Relaxed structures from a DFT study of these cases:
- an O vacancy with added S near the interface of amorphous SiO2 on amorphous InGaZnO4
- an O vacancy near the interface of amorphous SiO2 on amorphous InGaZnO4

They can include metastable forms and reference structures, such as a clean host or a free molecule. Learned potentials proposed many of the starting structures, and made any amorphous part.

A periodic cell (Ga20In20O149SSi35Zn20, charge +1, net moment 1 μB), relaxed in r2SCAN:
245
Lattice="11 0 0 0 11 0 0 0 26.3236" pbc="T T T"
Si 9.339 10.085 0.117
O 4.7 10.261 0.245
O 7.645 9.962 0.256
O 6.718 1.861 0.403
O 9.799 0.538 0.525
Zn 8.859 2.133 0.514
O 4.644 3.724 0.543
Zn 0.522 5.731 0.463
O 1.593 7.436 0.524
O 2.092 2.495 0.67
Ga 6.277 0.132 0.759
O 2.002 10.382 0.798
In 5.45 5.761 0.93
O 9.63 5.985 0.873
O 6.69 7.43 1.14
O 10.068 9.018 1.124
In 8.726 7.5 1.8
Zn 2.981 3.88 1.883
Ga 0.913 8.724 1.868
O 9.108 3.314 2.014
In 1.785 0.999 2.129
O 1.09 4.748 2.151
O 4.252 5.405 2.639
O 6.119 10.865 2.598
Zn 4.622 9.376 2.689
Ga 10.701 3.644 2.811
O 2.636 8.476 2.838
O 6.016 2.961 3.089
O 10.902 7.501 3.079
O 0.678 10.258 3.19
O 3.499 10.921 3.237
O 3.112 2.525 3.344
Zn 7.87 2.657 3.276
O 0.471 2.069 3.363
O 8.178 8.612 3.454
Zn 7.784 10.453 3.547
Zn 3.557 6.961 3.644
In 4.945 1.337 3.734
O 7.027 5.637 3.745
Ga 5.517 4.585 3.785
Zn 0.771 5.931 3.812
O 8.604 1.076 4.11
Ga 2.248 9.876 4.144
O 5.045 8.172 4.215
O 10.307 4.584 4.433
Zn 6.802 7.479 4.52
In 10.655 0.625 4.664
In 9.859 8.227 4.757
O 2.336 6.182 4.943
Ga 2.522 2.207 5.096
In 8.35 5.073 5.338
O 1.769 0.513 5.383
O 4.76 4.645 5.455
O 7.219 3.283 5.595
O 4.328 1.897 5.687
O 8.348 7.115 5.739
O 2.618 8.993 5.715
O 5.755 10.643 5.75
O 10.145 9.943 5.855
O 0.045 7.059 6.107
Zn 4.664 8.817 6.144
S 7.345 10.292 6.052
O 1.877 3.583 6.164
Zn 10.909 3.778 6.239
O 10.266 1.937 6.309
Ga 3.139 5.007 6.286
In 8.172 1.631 6.415
Ga 1.795 7.487 6.45
Ga 5.612 3.555 6.771
O 5.967 7.693 7.068
Ga 4.624 0.771 7.2
O 9.428 4.818 7.208
In 2.04 10.512 7.334
O 2.936 6.429 7.443
Ga 10.025 6.561 7.594
O 6.09 1.781 7.677
O 6.578 4.879 7.744
Ga 7.414 8.584 7.728
Zn 10.44 9.461 7.739
O 4.149 10.034 7.708
O 2.934 1.303 7.946
O 3.989 3.962 7.875
O 1.349 8.603 8.084
O 9.144 8.098 8.226
Zn 10.458 1.689 8.381
O 8.569 2.26 8.422
O 0.337 0 8.502
Ga 2.477 2.972 8.463
Zn 5.564 6.477 8.515
Ga 7.932 4.008 8.663
O 0.638 3.245 8.759
O 0.345 6.109 8.826
In 2.239 6.965 9.418
O 6.898 9.325 9.361
Ga 6.56 1.452 9.534
O 4.272 7.631 9.581
Ga 10.796 4.601 9.727
In 4.75 9.597 9.809
Zn 4.807 4.089 9.888
O 8.951 4.912 9.917
O 4.969 0.636 10.015
O 6.593 3.293 9.961
Zn 0.94 9.732 10.171
O 3.142 2.975 10.253
O 6.283 6.176 10.47
O 3.486 5.515 10.589
O 7.701 0.766 10.794
In 8.33 9.706 10.838
O 2.783 10.118 10.831
O 10.288 10.406 10.878
In 3.193 1.112 11.137
O 1.352 7.989 11.082
Ga 7.937 5.862 11.232
O 9.795 2.567 11.427
O 0.549 4.966 11.364
Ga 4.743 6.723 11.379
Zn 2.363 4.222 11.543
O 8.979 7.315 11.636
In 7.753 2.659 11.843
Ga 10.59 0.95 11.884
O 1.296 1.638 12.037
O 4.77 8.521 12.062
O 5.715 2.5 12.393
In 0.126 6.914 12.37
O 7.61 4.65 12.579
Zn 10.568 3.865 12.672
In 2.704 8.928 12.788
O 7.558 9.518 12.754
O 4.572 5.735 13.099
O 3.619 1.121 13.202
O 9.926 0.081 13.44
O 2.189 6.869 13.397
O 2.464 4.173 13.478
Zn 8.503 7.947 13.502
Ga 5.763 9.228 13.543
Si 5.142 1.554 13.619
O 5.962 0.147 13.731
O 10.198 5.528 13.659
O 10.388 8.412 13.696
Zn 7.93 0.207 13.759
O 1.361 10.164 13.775
In 5.991 4.248 13.931
Si 3.117 5.629 13.918
O 8.226 2.122 14.016
In 1.903 2.076 14.072
O 10.853 2.706 14.184
Si 10.829 9.899 14.168
O 6.698 7.808 14.395
O 4.089 9.218 14.535
O 5.17 2.57 14.846
Si 9.454 2.57 15.01
Si 9.751 5.484 15.218
O 6.354 5.368 15.545
O 3.424 5.649 15.502
O 8.668 6.683 15.47
O 9.074 4.053 15.556
Si 7.021 6.789 15.642
O 10.362 10.036 15.726
O 2.1 2.081 16.045
O 0.066 5.697 16.115
Si 4.045 9.707 16.104
O 9.703 1.558 16.238
O 5.379 10.589 16.316
O 2.74 10.563 16.489
O 7.894 10.761 16.489
Si 9.497 0.013 16.678
Si 3.602 5.122 17.033
O 6.628 7.485 17.04
O 4.404 3.745 17.084
O 4.171 8.472 17.125
Si 2.475 1.027 17.177
Si 6.514 0.183 17.277
O 6.326 1.784 17.418
O 2.102 4.969 17.647
Si 0.588 5.531 17.625
Si 5.241 7.525 17.884
O 3.803 1.421 18.038
Si 4.978 2.533 17.956
O 4.471 6.118 17.974
O 9.928 10.761 18.203
O 1.279 0.923 18.256
O 0.56 7.016 18.279
O 10.586 4.559 18.453
O 6.473 10.538 18.764
Si 10.917 0.72 19.067
O 10.068 2.082 19.269
O 5.716 8.08 19.339
O 5.376 3.106 19.427
O 2.596 8.106 19.618
Si 10.343 3.595 19.725
Si 1.138 7.402 19.723
Si 5.854 9.601 19.92
O 4.328 9.973 20.342
O 3.134 4.071 20.401
O 0.259 0.067 20.496
O 0.153 8.432 20.488
O 0.667 3.529 20.641
O 9.109 4.142 20.649
O 1.304 6.053 20.589
Si 4.708 3.876 20.66
O 5.298 5.375 20.877
Si 3.323 8.83 20.878
Si 1.774 4.594 21.069
Si 0.603 9.744 21.339
O 6.696 9.723 21.288
O 2.172 9.588 21.724
O 4.048 7.666 21.766
O 4.926 3.025 22.021
Si 5.019 6.412 22.084
Si 8.816 3.957 22.226
O 7.517 3.044 22.483
O 6.474 6.977 22.471
O 1.929 4.695 22.672
O 10.828 9.823 22.735
O 6.054 0.833 22.82
O 8.901 8.044 22.849
Si 6.736 10.367 22.788
O 10.155 3.376 22.92
Si 6.092 2.429 22.958
O 8.556 5.394 23.007
O 8.321 10.618 23.076
Si 7.873 6.87 23.223
O 4.379 5.549 23.332
Si 9.421 9.491 23.398
Si 2.934 5.016 23.877
O 6.082 9.431 23.919
O 5.786 2.852 24.498
Si 10.588 3.353 24.482
O 0.753 2.254 24.717
O 2.979 3.634 24.747
O 2.376 6.282 24.748
O 7.623 6.892 24.837
O 9.661 9.464 24.988
O 10.941 4.826 25.101
O 2.876 9.041 25.103
O 3.015 0.864 25.162
O 9.141 3.084 25.219
Si 2.241 2.314 25.379
In 8.733 5.18 25.564
In 6.231 8.395 25.64
Si 2.792 7.52 25.715
Si 3.133 10.423 25.944
Si 5.948 3.18 26.066
O 4.349 7.232 26.178
O 6.904 4.498 26.297

A periodic cell (Ga20In20O149SSi35Zn20, charge +4), relaxed in r2SCAN:
245
Lattice="11 0 0 0 11 0 0 0 26.3236" pbc="T T T"
Si 9.331 10.078 0.101
Zn 0.509 5.696 0.324
O 7.663 10.006 0.281
O 6.602 1.825 0.352
O 4.467 10.273 0.45
Zn 8.649 2.101 0.547
O 1.811 2.359 0.637
O 4.493 3.654 0.622
O 1.668 7.322 0.555
Ga 6.171 0.077 0.669
O 9.824 0.543 0.654
O 1.719 10.232 0.767
In 5.367 5.747 0.914
O 9.645 5.946 0.959
O 10.092 8.988 1.049
O 6.732 7.371 1.059
In 0.742 0.838 1.628
Zn 2.787 3.668 1.82
In 8.709 7.502 1.823
Ga 0.939 8.592 1.773
O 9.022 3.349 1.975
O 1.091 4.779 2.046
O 6.027 0.079 2.534
Zn 4.39 9.685 2.54
Ga 10.63 3.798 2.698
O 4.381 5.691 2.705
O 2.52 8.683 2.873
O 6.04 3.231 3.046
O 10.914 7.494 3.009
O 3.3 0.21 3.122
O 0.322 2.132 3.151
In 4.774 1.655 3.443
Zn 7.856 2.878 3.397
O 8.296 8.832 3.385
O 0.339 10.241 3.542
Zn 7.628 10.642 3.517
O 3.16 3.038 3.591
Zn 3.608 7.223 3.591
Zn 0.932 5.992 3.684
Ga 5.644 4.861 3.788
O 7.163 5.966 3.769
O 5.074 8.501 4.06
Ga 2.154 10.195 4.144
O 8.52 1.232 4.227
O 10.396 4.763 4.34
Zn 6.862 7.818 4.434
In 10.042 8.499 4.622
In 10.654 0.917 4.72
O 2.4 6.365 4.898
Ga 2.67 2.304 5.207
In 8.54 5.456 5.331
O 1.695 0.735 5.436
O 7.427 3.699 5.418
O 6.941 10.236 5.438
O 4.892 4.865 5.476
O 4.431 1.73 5.559
O 2.653 9.259 5.679
O 8.421 7.508 5.801
O 9.516 10.221 5.818
Zn 4.829 9.095 5.896
Zn 0.091 4.051 6.131
O 0.175 7.409 6.074
O 10.288 2.289 6.237
Ga 3.217 5.209 6.179
In 8.203 1.991 6.304
O 2.038 3.75 6.28
Ga 1.959 7.73 6.436
S 8.084 10.402 6.487
Ga 5.836 3.919 6.756
O 5.998 7.881 6.975
O 9.679 5.069 7.133
Ga 4.803 1.148 7.346
O 6.325 2.198 7.342
O 4.436 10.318 7.327
O 3.153 6.63 7.377
In 2.215 10.688 7.463
Ga 10.349 6.743 7.613
Ga 7.677 8.313 7.616
O 6.799 5.15 7.783
O 3.084 1.572 7.937
O 4.224 4.226 7.96
O 0.313 0.186 8.089
O 1.551 8.726 8.139
Zn 10.661 1.917 8.222
Zn 5.198 6.579 8.169
O 8.689 2.371 8.418
O 9.377 8.093 8.372
Ga 2.662 3.244 8.515
Ga 8.028 4.155 8.743
Zn 10.709 9.503 8.699
O 0.81 3.39 8.837
O 0.57 6.24 8.9
O 5.534 0.731 9.302
O 7.09 9.107 9.275
In 5.043 9.637 9.291
Ga 7.209 1.503 9.436
In 2.331 7.284 9.533
O 4.43 7.723 9.592
Ga 10.914 4.734 9.758
Zn 5.083 4.297 9.93
O 9.065 5.042 9.947
O 6.831 3.277 9.997
O 3.167 10.453 10.047
O 3.435 3.107 10.294
O 3.342 5.739 10.614
O 6.157 5.924 10.636
O 10.368 10.082 10.563
O 8.155 0.639 10.797
In 3.948 1.187 10.847
In 8.395 9.336 10.882
Zn 1.447 10.171 10.986
Ga 7.885 5.754 11.315
O 9.821 2.627 11.437
O 0.622 4.986 11.411
Ga 4.691 6.751 11.443
O 1.578 8.228 11.407
Ga 10.259 0.813 11.51
Zn 2.505 4.284 11.562
O 1.132 0.959 11.749
O 8.905 7.239 11.683
O 5.758 1.785 12.03
In 7.777 2.594 11.979
O 4.599 8.382 12.339
In 0.176 6.848 12.395
O 7.499 4.55 12.669
O 7.444 9.345 12.737
Zn 10.794 3.768 12.753
O 3.616 0.86 12.954
O 4.428 5.564 13.126
O 9.826 10.856 13.132
In 2.687 8.617 13.333
O 2.316 3.988 13.448
Si 5.122 1.297 13.485
O 10.174 5.436 13.634
O 2.033 6.651 13.615
Zn 8.474 7.826 13.607
Zn 7.866 0.026 13.691
O 10.379 8.296 13.669
Ga 5.708 9.064 13.716
In 1.733 1.391 13.832
O 1.282 10.115 13.908
O 8.21 1.914 13.987
Si 2.996 5.375 13.998
O 5.898 10.942 13.96
O 10.86 2.424 14.135
In 5.921 4.34 14.077
Si 10.686 9.825 14.08
O 5.205 2.517 14.491
O 6.727 7.724 14.568
O 4.069 9.029 14.834
Si 9.45 2.401 14.966
Si 9.773 5.346 15.208
O 9.077 3.904 15.439
O 3.439 5.463 15.54
O 8.71 6.558 15.531
O 10.058 9.97 15.558
O 2.379 1.688 15.702
O 6.384 5.298 15.731
Si 7.081 6.709 15.824
O 0.098 5.493 16.1
O 9.603 1.441 16.24
Si 4.001 9.531 16.408
O 5.279 10.481 16.552
O 7.792 10.64 16.693
Si 9.383 10.905 16.699
O 2.639 10.3 16.762
O 4.407 3.576 17.012
Si 2.458 0.906 17.09
Si 3.618 4.966 17.086
O 6.688 7.378 17.23
O 4.188 8.283 17.382
Si 6.438 0.064 17.491
O 6.26 1.668 17.583
Si 0.579 5.352 17.636
O 2.114 4.836 17.685
O 1.132 1.13 17.977
Si 4.891 2.43 18.027
O 4.539 5.903 18.048
O 3.694 1.345 18.06
Si 5.29 7.329 18.077
O 10.024 10.596 18.129
O 0.483 6.834 18.288
O 10.58 4.346 18.418
Si 10.955 0.651 18.948
O 6.393 10.413 18.972
O 9.988 1.898 19.297
O 5.194 3.102 19.47
O 5.73 7.896 19.538
Si 10.285 3.42 19.712
O 2.472 7.846 19.731
Si 0.956 7.265 19.763
Si 5.739 9.443 20.081
O 0.536 10.977 20.283
O 3.034 4.277 20.443
O 0.001 8.395 20.419
O 4.178 9.763 20.38
O 9.004 3.97 20.563
O 0.603 3.384 20.655
Si 4.577 3.906 20.703
O 0.945 5.955 20.709
O 5.335 5.321 21.009
Si 3.182 8.632 20.959
Si 1.602 4.546 21.116
Si 0.534 9.693 21.244
O 6.49 9.605 21.5
O 2.022 9.372 21.808
O 3.941 7.534 21.897
O 4.696 2.996 22.042
Si 8.659 3.929 22.132
Si 4.961 6.329 22.214
O 7.306 3.123 22.492
O 10.621 9.989 22.529
O 1.785 4.582 22.725
O 8.518 5.445 22.739
O 5.884 0.856 22.824
O 6.336 6.987 22.758
O 9.949 3.31 22.899
O 8.785 8.13 22.875
Si 6.572 10.408 22.907
Si 5.902 2.452 22.957
Si 7.88 6.842 23.197
O 8.153 10.685 23.16
Si 9.32 9.599 23.343
O 4.284 5.416 23.41
Si 2.819 4.91 23.895
O 5.934 9.628 24.185
Si 10.418 3.279 24.435
O 5.58 2.842 24.511
O 0.582 2.167 24.656
O 2.83 3.548 24.808
O 2.275 6.194 24.769
O 7.784 6.799 24.843
O 9.701 9.648 24.928
O 10.788 4.746 25.078
O 2.808 8.982 25.128
O 2.826 0.768 25.192
O 9.008 3.002 25.249
Si 2.055 2.226 25.344
In 6.313 8.223 25.538
In 8.663 5.085 25.721
Si 2.794 7.439 25.671
Si 2.969 10.355 25.991
Si 5.777 3.146 26.069
O 4.37 7.168 26.056
O 6.748 4.461 26.292

A periodic cell (Ga20In20O149SSi35Zn20, charge +2), relaxed in r2SCAN:
245
Lattice="11 0 0 0 11 0 0 0 26.3236" pbc="T T T"
Si 9.324 10.092 0.138
O 7.653 10.04 0.261
O 4.624 10.237 0.309
O 6.666 1.854 0.375
Zn 0.461 5.714 0.471
O 1.567 7.388 0.522
O 9.858 0.558 0.631
Zn 8.706 2.15 0.599
O 4.558 3.67 0.587
O 1.928 2.417 0.679
O 1.851 10.299 0.728
Ga 6.218 0.134 0.763
In 5.392 5.756 0.922
O 9.562 5.962 0.933
O 6.67 7.436 1.139
O 10.028 8.996 1.114
In 0.807 0.857 1.613
Zn 2.853 3.731 1.929
In 8.679 7.502 1.873
Ga 0.895 8.652 1.871
O 8.997 3.269 2.123
O 1.029 4.745 2.158
O 6.089 10.958 2.586
O 4.289 5.48 2.653
Zn 4.565 9.479 2.653
Ga 10.611 3.703 2.837
O 2.575 8.536 2.817
O 6.038 3.027 3.094
O 10.856 7.48 3.088
O 0.553 10.267 3.138
O 3.495 0.001 3.192
O 0.334 2.054 3.234
Zn 7.854 2.671 3.522
O 8.19 8.655 3.536
In 4.829 1.471 3.644
O 3.199 2.869 3.606
Zn 3.542 7.034 3.593
Ga 5.529 4.649 3.785
Zn 0.785 5.94 3.832
Zn 7.542 10.44 3.765
O 7.045 5.739 3.86
Ga 2.204 10.047 4.047
O 5.019 8.239 4.135
O 8.544 0.994 4.307
O 10.296 4.633 4.47
Zn 6.765 7.574 4.596
In 10.663 0.677 4.699
In 9.903 8.294 4.787
O 2.373 6.203 4.912
Ga 2.625 2.239 5.225
O 1.742 0.607 5.349
O 6.395 10.245 5.437
O 7.362 3.364 5.523
O 4.816 4.667 5.481
In 8.358 5.218 5.456
O 2.594 9.086 5.608
O 4.376 1.71 5.739
O 8.348 7.291 5.887
O 10.42 9.939 5.857
Zn 4.743 8.959 6.015
O 0.108 7.054 6.088
Zn 10.964 3.834 6.242
O 10.317 2.006 6.333
O 1.942 3.628 6.308
Ga 3.189 5.076 6.274
In 8.223 1.688 6.413
Ga 1.861 7.567 6.389
Ga 5.702 3.681 6.791
S 7.236 10.453 6.841
O 5.96 7.698 6.988
O 9.524 4.872 7.238
In 2.071 10.55 7.236
O 3.009 6.517 7.395
Ga 4.617 0.96 7.529
O 4.215 10.132 7.524
O 6.154 2.027 7.586
O 6.741 4.99 7.684
Ga 10.214 6.576 7.653
Ga 7.566 8.331 7.661
Zn 10.477 9.489 7.758
O 4.074 4.06 7.918
O 2.854 1.38 8.001
O 1.422 8.634 8.053
O 9.306 8.055 8.312
Zn 10.531 1.707 8.39
O 8.611 2.274 8.45
O 0.402 0.019 8.481
Ga 2.506 3.102 8.46
Zn 5.548 6.515 8.469
Ga 8.015 4.065 8.678
O 0.669 3.256 8.83
O 0.497 6.074 8.86
Ga 6.784 1.511 9.397
In 2.312 7.041 9.399
O 6.976 8.969 9.415
O 5.07 0.702 9.57
O 4.334 7.659 9.556
In 4.9 9.605 9.639
Ga 10.848 4.613 9.778
O 6.699 3.319 9.941
O 9.018 4.971 9.926
Zn 4.909 4.143 9.96
Zn 1.021 9.779 10.142
O 3.233 3.027 10.253
O 6.237 6.036 10.471
O 3.469 5.579 10.591
O 7.702 0.66 10.729
O 2.934 10.139 10.685
O 10.311 10.365 10.82
In 8.374 9.563 10.85
In 3.235 1.128 11.015
O 1.411 8.047 11.098
Ga 7.927 5.837 11.246
O 9.791 2.545 11.4
O 0.578 4.964 11.413
Ga 4.755 6.731 11.39
Zn 2.41 4.25 11.55
O 8.959 7.302 11.645
Ga 10.595 0.917 11.824
In 7.759 2.581 11.844
O 1.314 1.587 11.94
O 4.793 8.499 12.073
O 5.713 2.4 12.271
In 0.19 6.913 12.384
O 7.623 4.594 12.572
Zn 10.547 3.857 12.669
In 2.752 8.932 12.778
O 7.592 9.482 12.781
O 3.631 1.065 13.091
O 4.59 5.699 13.095
O 9.947 0.061 13.388
O 2.22 6.852 13.388
Si 5.146 1.508 13.534
O 2.483 4.145 13.473
Zn 8.532 7.907 13.545
O 10.201 5.532 13.65
Ga 5.785 9.192 13.558
O 5.967 0.111 13.71
O 10.421 8.401 13.675
O 1.385 10.17 13.738
Zn 7.946 0.16 13.773
In 6.012 4.234 13.929
Si 3.134 5.601 13.921
In 1.909 2.01 13.99
O 8.228 2.077 13.998
O 10.86 2.664 14.141
Si 10.85 9.895 14.134
O 6.702 7.77 14.409
O 4.099 9.192 14.538
O 5.168 2.546 14.744
Si 9.467 2.536 14.981
Si 9.76 5.458 15.211
O 9.081 4.023 15.513
O 3.433 5.637 15.502
O 8.68 6.662 15.47
O 6.376 5.329 15.556
Si 7.03 6.756 15.659
O 10.359 10.028 15.685
O 2.149 2.025 15.956
O 0.069 5.651 16.116
Si 4.049 9.671 16.113
O 9.708 1.535 16.217
O 5.38 10.56 16.317
O 2.735 10.514 16.498
O 7.893 10.742 16.488
Si 9.499 10.991 16.661
O 4.41 3.713 17.047
Si 3.603 5.092 17.029
Si 2.475 1.004 17.133
O 6.638 7.444 17.06
O 4.183 8.434 17.129
Si 6.511 0.156 17.283
O 6.315 1.758 17.42
O 2.104 4.93 17.641
Si 0.587 5.488 17.63
Si 4.964 2.51 17.947
Si 5.245 7.486 17.897
O 3.787 1.402 18.017
O 4.475 6.077 17.982
O 1.25 0.963 18.183
O 9.94 10.735 18.181
O 0.551 6.973 18.28
O 10.584 4.521 18.464
O 6.46 10.509 18.772
Si 10.922 0.711 19.034
O 10.044 2.051 19.274
O 5.335 3.099 19.419
O 5.712 8.048 19.353
O 2.575 8.048 19.635
Si 10.321 3.561 19.737
Si 1.104 7.37 19.731
Si 5.832 9.574 19.926
O 4.3 9.931 20.336
O 0.315 0.055 20.447
O 3.104 4.11 20.389
O 0.124 8.424 20.471
O 1.228 6.033 20.625
O 0.638 3.494 20.666
Si 4.672 3.872 20.652
O 9.08 4.106 20.66
O 5.304 5.35 20.906
Si 3.302 8.787 20.885
Si 1.734 4.578 21.078
Si 0.594 9.734 21.312
O 6.653 9.706 21.311
O 2.15 9.541 21.734
O 4.031 7.634 21.787
O 4.853 3.002 22.01
Si 5.005 6.386 22.108
Si 8.761 3.952 22.233
O 7.438 3.08 22.512
O 6.447 6.975 22.521
O 1.902 4.649 22.682
O 10.79 9.858 22.692
O 6.007 0.834 22.824
Si 6.696 10.374 22.798
O 8.881 8.069 22.912
Si 6.019 2.43 22.959
O 10.071 3.339 22.959
O 8.546 5.403 23.007
O 8.279 10.64 23.08
Si 7.863 6.872 23.243
O 4.355 5.515 23.352
Si 9.405 9.539 23.393
Si 2.902 4.988 23.881
O 6.056 9.459 23.964
O 5.681 2.842 24.501
Si 10.517 3.322 24.511
O 0.688 2.219 24.723
O 2.336 6.26 24.738
O 2.916 3.619 24.786
O 7.617 6.885 24.863
O 9.697 9.607 24.984
O 10.865 4.801 25.128
O 2.861 9.014 25.102
O 2.962 0.844 25.193
O 9.095 3.043 25.298
Si 2.179 2.294 25.386
In 8.675 5.164 25.605
In 6.208 8.371 25.637
Si 2.761 7.491 25.702
Si 3.07 10.395 25.961
Si 5.851 3.166 26.067
O 4.325 7.21 26.157
O 6.81 4.491 26.283

A periodic cell (Ga20In20O149SSi35Zn20, charge +3, net moment 1 μB), relaxed in r2SCAN:
245
Lattice="11 0 0 0 11 0 0 0 26.3236" pbc="T T T"
Si 9.334 10.081 0.137
O 7.665 10.027 0.278
O 4.619 10.216 0.31
O 6.664 1.841 0.364
Zn 0.462 5.689 0.45
O 1.577 7.36 0.529
O 9.863 0.546 0.643
Zn 8.707 2.137 0.564
O 4.56 3.658 0.585
Ga 6.211 0.119 0.731
O 1.921 2.391 0.674
O 1.862 10.271 0.757
In 5.391 5.745 0.909
O 9.559 5.942 0.908
O 6.637 7.452 1.14
O 10.045 8.989 1.116
In 0.804 0.832 1.61
In 8.664 7.494 1.802
Zn 2.862 3.702 1.909
Ga 0.922 8.625 1.862
O 9.017 3.235 2.104
O 1.036 4.71 2.142
O 4.274 5.466 2.641
O 6.094 10.942 2.568
Zn 4.594 9.443 2.667
Ga 10.63 3.66 2.823
O 2.615 8.514 2.821
O 6.033 3.003 3.07
O 10.901 7.45 3.073
O 0.349 2.016 3.245
O 0.565 10.229 3.179
O 3.542 10.955 3.264
Zn 7.851 2.647 3.477
O 8.207 8.658 3.478
In 4.83 1.467 3.637
O 3.185 2.833 3.606
Zn 3.558 7.009 3.609
Zn 7.646 10.459 3.582
Ga 5.517 4.627 3.757
O 7.042 5.692 3.779
Zn 0.811 5.896 3.799
Ga 2.224 10 4.063
O 5.045 8.216 4.2
O 8.549 0.989 4.3
O 10.318 4.585 4.459
Zn 6.81 7.531 4.517
In 10.674 0.642 4.705
In 9.913 8.232 4.745
O 2.376 6.162 4.923
Ga 2.624 2.197 5.229
O 1.749 0.555 5.38
In 8.365 5.166 5.378
O 7.334 3.33 5.491
O 4.826 4.638 5.462
O 6.551 10.186 5.48
O 2.601 9.036 5.627
O 4.403 1.743 5.771
O 8.363 7.205 5.769
O 10.23 9.916 5.883
O 0.108 7.047 6.096
Zn 4.753 8.858 6.074
Zn 10.965 3.797 6.242
O 10.337 1.958 6.346
O 1.94 3.585 6.319
Ga 3.205 5.019 6.267
In 8.249 1.737 6.428
Ga 1.88 7.495 6.391
S 7.645 10.283 6.59
Ga 5.689 3.571 6.746
O 6.006 7.684 7.085
O 9.49 4.814 7.201
In 2.114 10.49 7.263
O 3.074 6.467 7.399
O 4.29 10.106 7.52
Ga 4.608 0.941 7.569
O 6.242 1.858 7.556
Ga 10.178 6.506 7.619
O 6.683 4.902 7.669
Zn 10.532 9.37 7.769
O 4.088 3.96 7.895
Ga 7.504 8.314 7.887
O 2.841 1.331 8.018
O 1.44 8.572 8.026
O 9.275 7.984 8.305
Zn 10.539 1.643 8.42
Zn 5.434 6.414 8.434
O 8.628 2.26 8.473
Ga 2.483 3.063 8.453
O 0.405 10.942 8.471
Ga 7.993 4.055 8.679
O 0.648 3.213 8.841
O 0.498 6.016 8.805
Ga 6.787 1.495 9.439
In 2.286 7.016 9.405
O 6.984 9.152 9.478
O 5.057 0.706 9.587
O 4.306 7.671 9.551
Ga 10.829 4.587 9.78
In 4.863 9.61 9.769
O 6.681 3.306 9.932
O 9.002 5.003 9.895
Zn 4.893 4.101 9.971
O 3.201 3.029 10.244
Zn 0.993 9.82 10.204
O 6.246 6.083 10.436
O 3.486 5.565 10.571
O 2.907 10.171 10.733
O 7.689 0.701 10.804
O 10.306 10.466 10.841
In 8.389 9.647 10.975
In 3.204 1.162 11.067
O 1.384 8.062 11.069
Ga 7.922 5.872 11.232
O 9.771 2.612 11.412
O 0.565 5.003 11.399
Ga 4.76 6.745 11.373
Zn 2.389 4.266 11.544
O 8.932 7.354 11.646
Ga 10.582 0.999 11.885
In 7.738 2.608 11.891
O 1.301 1.667 11.972
O 4.809 8.548 12.038
O 5.673 2.443 12.266
In 0.175 6.953 12.383
O 7.6 4.636 12.561
Zn 10.532 3.915 12.682
In 2.749 8.961 12.8
O 7.609 9.522 12.888
O 3.604 1.103 13.128
O 4.583 5.746 13.081
O 9.921 0.106 13.415
O 2.214 6.893 13.374
Si 5.127 1.55 13.541
O 2.474 4.192 13.467
Zn 8.522 7.904 13.585
Ga 5.783 9.222 13.57
O 5.947 0.153 13.7
O 10.183 5.583 13.652
O 10.41 8.443 13.665
O 1.368 10.206 13.713
Zn 7.916 0.195 13.941
In 5.997 4.281 13.939
Si 3.13 5.644 13.915
In 1.903 2.082 14.029
O 8.212 2.126 14.031
O 10.844 2.71 14.143
Si 10.839 9.934 14.136
O 6.647 7.747 14.385
O 4.093 9.21 14.531
O 5.161 2.589 14.748
Si 9.461 2.588 15.003
Si 9.753 5.512 15.22
O 9.084 4.075 15.532
O 3.442 5.667 15.492
O 8.66 6.712 15.457
O 6.384 5.333 15.584
Si 7.002 6.778 15.66
O 10.37 10.062 15.694
O 2.115 2.076 15.993
O 0.063 5.72 16.116
Si 4.04 9.699 16.109
O 9.718 1.575 16.225
O 5.388 10.569 16.299
O 7.892 10.793 16.429
O 2.734 10.561 16.467
Si 9.505 0.029 16.661
O 4.398 3.735 17.045
Si 3.598 5.117 17.024
O 6.615 7.489 17.046
Si 2.462 1.031 17.146
O 4.16 8.467 17.132
Si 6.51 0.178 17.269
O 6.304 1.775 17.409
O 2.094 4.957 17.622
Si 0.584 5.529 17.629
Si 4.958 2.534 17.946
Si 5.227 7.518 17.896
O 3.781 1.423 18.019
O 4.467 6.105 17.973
O 1.24 0.946 18.195
O 9.906 10.766 18.187
O 0.563 7.007 18.291
O 10.573 4.558 18.449
O 6.482 10.516 18.75
Si 10.902 0.732 19.044
O 10.037 2.083 19.257
O 5.708 8.069 19.349
O 5.342 3.123 19.413
O 2.591 8.074 19.644
Si 10.314 3.594 19.721
Si 1.121 7.396 19.743
Si 5.846 9.594 19.919
O 4.318 9.962 20.335
O 3.104 4.122 20.373
O 0.279 0.081 20.463
O 0.138 8.448 20.48
O 0.634 3.52 20.643
Si 4.672 3.893 20.645
O 1.246 6.057 20.634
O 9.077 4.139 20.652
O 5.293 5.376 20.904
Si 3.315 8.823 20.89
Si 1.737 4.591 21.067
O 6.672 9.717 21.302
Si 0.599 9.762 21.318
O 2.161 9.591 21.726
O 4.038 7.67 21.801
O 4.853 3.022 22.003
Si 4.997 6.405 22.111
Si 8.763 3.962 22.222
O 7.438 3.095 22.502
O 6.443 6.979 22.538
O 1.901 4.63 22.674
O 10.803 9.864 22.705
O 6.014 0.846 22.804
Si 6.705 10.387 22.79
Si 6.02 2.441 22.943
O 10.074 3.338 22.938
O 8.882 8.074 22.912
O 8.549 5.404 23.026
O 8.286 10.646 23.086
Si 7.865 6.879 23.246
O 4.342 5.525 23.35
Si 9.411 9.543 23.391
Si 2.897 4.972 23.873
O 6.054 9.487 23.965
O 5.682 2.842 24.491
Si 10.518 3.302 24.488
O 0.684 2.195 24.712
O 2.317 6.234 24.741
O 2.913 3.6 24.782
O 7.621 6.892 24.871
O 9.703 9.601 24.985
O 10.866 4.775 25.119
O 2.845 8.995 25.105
O 2.95 0.819 25.198
O 9.089 3.022 25.266
Si 2.172 2.274 25.376
In 8.676 5.145 25.566
In 6.186 8.358 25.61
Si 2.756 7.467 25.693
Si 3.064 10.372 25.962
Si 5.852 3.158 26.056
O 4.324 7.189 26.134
O 6.814 4.481 26.282
